Compound & Symmetry & Case & Method & Remark & Defect formation energy [eV] & expt. \\
\hline
rhombohedral ordered AlP₀.₄As₀.₆ & R3m, No. 160 & neutral O interstitial (Oᵢ), 40-atom cell, from the pure elements & r2SCAN & - & -2.09 & - \\
tetragonal yttrium tantalum oxide YTaO₄ & I-4m2, No. 119 & neutral vacancy on the O sublattice (VO) (next to 2 Ta), 30-atom cell, from the pure elements & PBEsol & - & 6.34 & - \\
trigonal Ca₂Mg₄AsBi₃ & P3m1, No. 156 & neutral Mg-on-Ca antisite (MgCa) (6-fold site), 30-atom cell, from the pure elements & r2SCAN & - & 2.02 & - \\
trigonal Co-Al compound CoAl₂ & P-3m1, No. 164 & neutral Co-on-Al antisite (CoAl), 27-atom cell, Co-rich & PET-OMat-S (machine-learned potential) & - & -0.18 & - \\
rhombohedral BaTiO₃ & - & neutral vacancy on the Ba sublattice (VBa), 35-atom cell, from the pure elements & PBEsol & - & 9.09 & - \\
rhombohedral GeSb₂Se₂Te₂ & R3m, No. 160 & neutral vacancy on the Te sublattice (VTe) (6-fold site), 28-atom cell, from the pure elements & rVV10 & - & 1.53 & - \\
Cu2ZnSnS4 & I-4 & neutral Zn vacancy, 32-atom cell, from the pure elements & SevenNet-l3i5 (machine-learned potential) & - & 2.08 & - \\
GaF3 & R-3c & neutral F interstitial, 32-atom cell, F-rich & PBE & doubtful: it includes the strain energy of another functional's geometry & 1.94 & - \\
tetragonal barium scandium tantalum oxide Ba₂ScTaO₆ & P4/mmm, No. 123 & neutral Sc-on-Ba antisite (ScBa), 30-atom cell, from the pure elements & PBE & - & 0.55 & - \\
orthorhombic Nb-W-Al compound NbWAl₆ & Cmmm, No. 65 & neutral vacancy on the Al sublattice (VAl) (site 3 of 3), 32-atom cell, from the pure elements & LDA & doubtful: it includes the strain energy of another functional's geometry & 0.91 & - \\
AlB2-type MgB₂ & P6/mmm, No. 191 & neutral vacancy on the B sublattice (VB), 24-atom cell, B-rich & MACE-MPA-0 (machine-learned potential) & - & 2.06 & - \\
monoclinic ordered MoSe₀.₂₅Te₁.₇₅ & Pm, No. 6 & neutral vacancy on the Te sublattice (VTe) (site 6 of 7), 24-atom cell, from the pure elements & PET-OMAD-S (machine-learned potential) & doubtful: it includes the strain energy of another functional's geometry & 2.83 & - \\
tetragonal potassium platinum chloride K₂PtCl₄ & P4/mmm, No. 123 & neutral vacancy on the Cl sublattice (VCl), 28-atom cell, from the pure elements & BLYP & - & 2.76 & - \\
trigonal CdZnSSe & P3m1, No. 156 & neutral Cd-on-S antisite (CdS), 36-atom cell, from the pure elements & PBE+D3(BJ) & doubtful: it includes the strain energy of another functional's geometry & 4.14 & - \\
Au2In3Sn & R3m & neutral Au-on-Sn antisite, 24-atom cell, from the pure elements & PBEsol & - & 0.36 & - \\
YSc2Al3N6 & C2/m & neutral N vacancy (site 2 of 2), 36-atom cell, from the pure elements & vdW-DF & doubtful: it includes the strain energy of another functional's geometry & 4.25 & - \\
Ga2TeS & P-6m2 & neutral Ga interstitial, under +1.5% of biaxial strain in the (0001) plane (on the ordered crystal's own axes), 32-atom cell, from the pure elements & PBE+D3 & doubtful: it includes the strain energy of another functional's geometry & 1.24 & - \\
rhombohedral lithium magnesium manganese oxide Li₂MgMn₃O₈ & R-3m, No. 166 & neutral vacancy on the Li sublattice (VLi), 28-atom cell, from the pure elements & r2SCAN & doubtful: it includes the strain energy of another functional's geometry & 5.58 & - \\
InAlN2 & P3m1 & neutral In vacancy, 36-atom cell, from the pure elements & MACE-MPA-0 (machine-learned potential) & - & 4.93 & - \\
tetragonal Ta-W-Mo compound TaWMo & I4mm, No. 107 & neutral H interstitial (Hᵢ), 27-atom cell, from the pure elements & r2SCAN & doubtful & 0.27 & - \\
rhombohedral scandium cadmium indium oxide ScCdInO₄ & R3m, No. 160 & neutral Sc-on-Cd antisite (ScCd), 49-atom cell, from the pure elements & r2SCAN+D3(BJ)-ATM & - & -5.41 & - \\
Sc2MnSe4 & Fd-3m & neutral Se vacancy, 28-atom cell, from the pure elements & PBE & - & 3.43 & - \\
cubic potassium telluride K₂Te & Fm-3m, No. 225 & neutral vacancy on the K sublattice (VK), 24-atom cell, K-rich & PET-OMat-S (machine-learned potential) & - & 2.00 & - \\
monoclinic ordered Ge₀.₂Si₀.₈ & C2, No. 5 & neutral vacancy on the Ge sublattice (VGe), 30-atom cell, Ge-rich & r2SCAN & doubtful: it includes the strain energy of another functional's geometry & 4.18 & - \\
orthorhombic platinum gold aluminum phosphide Pt₁₀AuAlP₂ & Pmmm, No. 47 & neutral vacancy on the Pt sublattice (VPt) (12-fold site), 28-atom cell, from the pure elements & PET-MAD-S 1.6 (machine-learned potential) & - & 1.07 & - \\
CaF2-type NiSi₂ & - & neutral C interstitial (Cᵢ), 24-atom cell, Ni-rich & MACE-MPA-0 (machine-learned potential) & - & 2.90 & - \\
trigonal ordered NbS₁.₅Se₀.₅ & P3m1, No. 156 & neutral vacancy on the Nb sublattice (VNb) (next to 3 S and 3 Se), 24-atom cell, from the pure elements & PBE+D3(BJ) & - & 4.76 & - \\
TiHfCN & R3m & neutral C-on-N antisite, 28-atom cell, from the pure elements & r2SCAN & - & 1.81 & - \\
diamond cubic Si & Fd-3m & neutral Si vacancy, 54-atom cell, from the pure elements & PBEsol & doubtful: it includes the strain energy of another functional's geometry & 3.11 & Si (diamond, Fd-3m): vacancy formation energy = 3.85 eV \\
cristobalite-type BPO4 & I-4 & neutral P interstitial, 30-atom cell, from the pure elements & MACE-MPA-0 (machine-learned potential) & - & 4.40 & - \\
hexagonal hafnium zirconium niobium nitride HfZr₃Nb₂N₆ & P-6m2, No. 187 & neutral vacancy on the Zr sublattice (VZr) (site 1 of 2), 48-atom cell, from the pure elements & PBEsol & - & 3.19 & - \\
rhombohedral sodium lithium tantalum oxide NaLiTa₂O₆ & R3, No. 146 & neutral Li-on-Na antisite (LiNa), 40-atom cell, from the pure elements & MACE-MPA-0 (machine-learned potential) & - & -0.25 & - \\